[DFT (r2SCAN)] hexagonal Ag2 Au3 Sn3 [P63/mcm]: near-Fermi-level density of states (DOS, window half-width ≈ 0.4 eV) = 0.329 states/eV per atom, elastic modulus C11 = 108.8 GPa, elastic modulus C12 = 76.73 GPa, elastic modulus C13 = 49.31 GPa, elastic modulus C33 = 118.3 GPa, elastic modulus C44 = 0.04 GPa
[hybrid DFT (HSE06)] rhombohedral C5 Ti2 W1 Zr2 [R3m], neutral C vacancy (V_C) (next to 3 Ti and 3 Zr), 40-atom supercell: near-Fermi-level density of states (DOS, window half-width ≈ 0.4 eV) = 0.235 states/eV per atom
[DFT-LDA] CoCuInBi [Pmc21], (010) surface, 16.4 Å film: near-Fermi-level density of states (DOS, window half-width ≈ 0.2 eV) = 0.798 states/eV per atom
[hybrid DFT (HSE06)] triclinic Al3 As1 In4 P6 [P1], neutral In vacancy (V_In) (site 1 of 4), 28-atom supercell, elemental reference states (remark: doubtful: it includes the strain energy of another functional's geometry): defect formation enthalpy ΔHf = 5.06 eV